- BaSiGe (Amm2): PET-OMAD-S (machine-learned potential) atomic volume 26 Å^3/atom
- Ba5Ga (#123), (110) surface, 8.8 Å thick: HSE06 work function Φ 2.4 eV
- Cd3SSeTe (#9), Br dopant on a Te site, on 1 of 6 sublattice sites: HSE06 calculated widest gap in the density of states around EF 1.344 eV, calculated HOMO-LUMO energy gap ΔEHL 0.000 eV
- CsSrBi (P4/nmm), In substituting for Sr, 1 in 8: r2SCAN (remark: doubtful: the moment doesn't fit the electron count, so bands are partly filled on this k-mesh) total spin moment per cell 0.500 μ_B, maximum local spin moment 0.054 μ_B
- BiSbSe2Te (#11): LAK electron effective mass 0.17 mₑ
- PdPt5Sn8 (P2/m): r2SCAN (remark: doubtful: it includes the strain energy of another functional's geometry) E_f -0.5 eV/atom
- BaSn2O3 (Pca21), neutral O vacancy (site 3 of 3), 24-atom cell, from the pure elements: LDA (remark: doubtful: it includes the strain energy of another functional's geometry) E_f 4.3 eV
- tetragonal Mg2CoH5, neutral vacant H site (site 2 of 2), supercell of 32 atoms: revTPSS (remark: doubtful: the moment doesn't fit the electron count, so bands are partly filled on this k-mesh) calculated HOMO-LUMO energy gap ΔEHL 0.000 eV
- Nb14WMn (#123), neutral vacant Nb site (site 2 of 5), 32-atom supercell, elemental reference states: r2SCAN E_f 2.3 eV
- FeCo2 (#123): PBEsol density of states within about 0.4 eV of the Fermi energy 1.047 states/eV per atom, spin polarisation in the vicinity of the Fermi level -68.26 %, maximum local spin moment 2.702 μ_B
- CaMg8Al4 (#12), neutral Ca self-interstitial, 26-atom supercell, elemental reference states: PBEsol E_f 1.8 eV
- Cd2HgSeTe2 (#36), Bi dopant on a Se site, on 1 of 6 sublattice sites: PBEsol (remark: doubtful: it relaxed to a cell whose proportions differ from the given one's by over 8%) energy of substitution 1.8 eV
- NiCu3 (#12), neutral vacant Cu site (site 1 of 3), Ni-rich environment, 32 atoms per supercell: r2SCAN E_f 1.5 eV
- Ni2B (#62), (001) surface, 12.5 Å thick: PBEsol work function Φ 5.0 eV
- ordered InAs0.2Sb0.8 (#8), neutral vacant Sb site (site 1 of 2), supercell of 30 atoms: r2SCAN mean outward relaxation of the nearest neighbours around the defect -0.268 Å, maximum host-atom displacement 0.913 Å
- ordered In0.25Al0.75As0.75Sb0.25 (#8), (010) surface, 8.3 Å thick: mBEEF CBM depth below vacuum 4.1 eV
- SrFeGa4 (#51), Si dopant on a Ga site (4-fold site), on 1 of 16 sublattice sites: HSE03 (remark: doubtful: a label or description may not fit the structure that was computed) total spin moment per cell 7.504 μ_B
- Sc6IrO12 (R-3): PBEsol K0 173 GPa
- Mg2ZnTe3 (#9), (010) surface, 13.4 Å thick: PBEsol surface formation energy 0.3 J m⁻²
- ordered K0.5Na0.5RuO3 (#15), Cs dopant on a K site, on 1 of 4 sublattice sites: HSE06 (remark: not the ground state) calculated widest gap in the density of states around EF 2.332 eV, maximum local spin moment 0.488 μ_B
- PrMnGe (#129): PBEsol density of states within about 0.2 eV of the Fermi energy 2.359 states/eV per atom, spin polarisation in the vicinity of the Fermi level 63.60 %, maximum local spin moment 2.014 μ_B
- Ca4Ir (Pm-3m), neutral Ca vacancy (2-fold site), 40-atom cell, Ca-rich: HSE06 (remark: doubtful: it includes the strain energy of another functional's geometry) E_f -0.2 eV
- Cd2Hg2ZnS5 (I-4m2), (100) surface, 6.1 Å film: LDA CBM depth below vacuum 4.1 eV
- Fe4Pt2Pd2Ni (#12), (100) surface, 10.7 Å thick: PBEsol magnetization M 1.5 Bohr magnetons per atom
- Au4Cu (#139), neutral Au-on-Cu antisite, Au-rich environment, 25 atoms per supercell: PET-OMAD-S (machine-learned potential) E_f 0.2 eV
- PdAu9Ag2 (P4/mmm), neutral Pd-on-Ag antisite, 24-atom cell: vdW-DF2 density of states within about 0.4 eV of the Fermi energy 0.305 states/eV per atom
- Zr10In3Bi3 (#189), neutral vacant Zr site (8-fold site), supercell of 32 atoms: r2SCAN+SOC density of states within about 0.4 eV of the Fermi energy 0.684 states/eV per atom
- HfWTi2O8 (P-4m2), N substituting for O (next to 1 Ti and 2 W), 6.25% N: HISS (remark: doubtful: the cell isn't fully relaxed) density of states within about 0.4 eV of the Fermi energy 0.054 states/eV per atom
- Cs2Po5 (#12), (001) surface, 5.3 Å thick: HSE06 calculated Eg (direct) 1.101 eV
- LiLuS2 (#141), (001) surface, 8.1 Å thick: HSE06 ionization potential 5.6 eV
- Rb (#139), (001) surface, 16.0 Å thick: r2SCAN calculated band gap Eg 0.0 eV; vs lab value: bulk Rb (phase not stated): band gap = 0 eV (a metal, no gap)
- Mo2Pd3, (001) film, film thickness ~10 Å, {100}-oriented with respect to the parent cubic axes, Pt in place of the outermost Pd: PBEsol calculated band gap Eg 0.0 eV